First-principles data

Formula, Space group, System, Method, Remark, Result, experiment
ZrTiAs2, P63mc, -, r2SCAN meta-GGA, -, average volume per atom 18.9 Å³ per atom, -
Al2WO5, P21/c, -, r2SCAN meta-GGA, -, D_calc 6.96 g/cm^3; energy above the convex hull of competing phases 55 meV per atom; atomisation energy per atom 6.48 eV/atom; Fermi-level density of states 0.05 per eV per atom, -
tetragonal FeSc4Br4F, P4_2/nnm, -, r²SCAN+U, -, maximum atomic magnetic moment μ_max 2.40 Bohr magnetons; saturation magnetic polarisation J_s 0.00 T; energy advantage of parallel spin alignment over the best alternative arrangement -12.2 meV per magnetic atom, -
monoclinic Li6Mn2O5F3, Cc, -, r²SCAN+U, -, K_0 99 GPa, -
CaPbTe2, R-3m, no spin, r²SCAN+rVV10, -, D_calc 6.25 g/cm^3; atomisation energy per atom 3.76 eV/atom, -
monoclinic Ru3Ge2, P2/m, -, r2SCAN meta-GGA, -, formation energy from the elements -0.12 eV/atom, -
monoclinic MnFe3Al (22-1), P2_1/c, -, r2SCAN meta-GGA, -, electron work function 4.51 eV, -
Ba2Ta4Se3S5, Pm, -, r²SCAN+rVV10, -, formation energy from the elements -1.52 eV/atom, -
hexagonal AcPtBi, P6_3/mmc, -, r2SCAN meta-GGA, -, net magnetization 0.00 μB per atom, -
orthorhombic ScSbS3, Pnma, compare: mixture, BEEF-vdW, -, BEEF-vdW formation energy -1.127 eV/atom; formation energy uncertainty from the BEEF-vdW ensemble 0.103 eV/atom; spread of ΔE = E − E(competing-phase mixture) 10 meV per atom; share of ensemble functionals that energetically favor it over the mixture of competing phases 64 %, -
orthorhombic ZnNiTiO(PO4)2, Pnma, -, r²SCAN+U, -, spin-spiral energy gain over the lowest collinear state 0.0 meV per magnetic atom; angle away from parallel or antiparallel alignment for the spiral's nearest rotating spins 0.00 deg; spin-spiral rotation angle per unit length 0 ° per nm, -
cubic Ru2MnAl (100), Fm-3m, -, r2SCAN meta-GGA, -, surface energy per unit area 2.75 J/m^2, -
monoclinic Ti4CO2, C2/c, -, r²SCAN+rVV10, -, formation energy from the elements -1.96 eV/atom, -
pyrite-type NiSe2, Pa-3, -, r²SCAN+rVV10, -, maximum atomic magnetic moment μ_max 1.19 Bohr magnetons; saturation magnetic polarisation J_s 0.00 T; absolute spin polarisation at the Fermi level 0.00 %, -
trigonal Gd3Al5O12, P-3m1, -, HSE06 hybrid DFT, -, calculated band-gap energy 4.97 eV, "Gd3Al5O12 (garnet, Ia-3d): optical gap = 5.87 eV (UV/vis absorption)"
monoclinic BaY2WTe6, P2_1/m, -, r2SCAN meta-GGA, -, average volume per atom 36.7 Å³ per atom, -
Ta2WC2, P4/nmm, -, r2SCAN meta-GGA, -, rigidity modulus 197.7 GPa; tensile modulus 493 GPa, -
Fe3Rh, Fm-3m, -, r2SCAN meta-GGA, -, net magnetization 2.40 μB per atom, Fe0.75Rh0.25 (alloy): saturation moment per atom = 2.39 μB (0 K)
triclinic C26H22O2N6S16 (010), P-1, -, r²SCAN+rVV10, -, surface energy per unit area 0.11 J/m^2, -
CoPd5Pb2Bi2Se4, C2, -, r2SCAN meta-GGA, -, D_calc 9.36 g/cm^3; atomisation energy per atom 3.62 eV/atom; Fermi-level density of states 0.275 per eV per atom, -
tetragonal NiBe2, I4/mmm, -, r2SCAN meta-GGA, -, maximum atomic magnetic moment μ_max 0.36 Bohr magnetons; saturation magnetic polarisation J_s 0.16 T; absolute spin polarisation at the Fermi level 14 %; energy advantage of parallel spin alignment over the best alternative arrangement 5 meV per magnetic atom, -
orthorhombic CaCr2S4 (001), Pnma, -, r2SCAN meta-GGA, -, surface energy per unit area 0.95 J/m^2, -
monoclinic Fr3KPt2BiSb3 (100), P2_1/m, -, r²SCAN+rVV10, perhaps lowered by a distortion, surface energy per unit area 0.27 J/m^2, -
orthorhombic CuVF4, Cmmm, -, r²SCAN+U, -, D_calc 4.31 g/cm^3; energy above the convex hull of competing phases 116 meV per atom; Fermi-level density of states 0.54 per eV per atom, -
hexagonal VWN3, P-6m2, -, r2SCAN meta-GGA, -, formation energy from the elements -0.59 eV/atom, -
hexagonal Pd3InAs3, P6_3/mmc, -, r²SCAN+rVV10, -, average volume per atom 18.8 Å³ per atom, -
orthorhombic CaTiN2, Pmmn, -, HSE06 hybrid DFT, -, calculated lowest direct bandgap 1.84 eV, -
ZrSnGeO6, P321, -, r²SCAN+U+rVV10, -, net magnetization 0.00 μB per atom, -
tetragonal LaTa5N4, I-4m2, -, r2SCAN meta-GGA, -, net magnetization 0.00 μB per atom, -
Na7In2IO10, C2/m, -, HSE06 hybrid DFT, -, calculated lowest direct bandgap 3.15 eV; calculated band gap with SOC 3.13 eV, -
rhombohedral Fe6WO12, R-3, -, r2SCAN meta-GGA, -, spin-spiral energy gain over the lowest collinear state 4.9 meV per magnetic atom; spin-spiral rotation angle per unit length 291 ° per nm; pitch length of the magnetic spiral 12 Å; angle away from parallel or antiparallel alignment for the spiral's nearest rotating spins 80 deg, -
tetragonal LiBa3Sc2InSb2O5, I-4m2, -, r²SCANh, -, average volume per atom 19.7 Å³ per atom, -